Simulation summary

| Crystal | Space group | Theory | Result |
|---|---|---|---|
| V3CrC | C2/m, monoclinic | OFR2 | ρ_calc 6.32 g/cm3; density of states at the Fermi energy 0.47 per eV per atom |
| CuSbS | Pnma, orthorhombic | r2SCAN+rVV10 | ρ_calc 5.43 g/cm3; energy relative to competing phases 49 meV atom⁻¹; cohesion energy 3.51 eV per atom; density of states at the Fermi energy 0.02 per eV per atom |
| Sr2ZnWO6 | P21/c | r²SCAN | ρ_calc 6.91 g/cm3; energy relative to competing phases -13 meV atom⁻¹; cohesion energy 5.70 eV per atom |
| Zn3Te2Se | Cc, monoclinic | r²SCAN | ρ_calc 5.54 g/cm3; energy relative to competing phases 13 meV atom⁻¹; cohesion energy 2.56 eV per atom |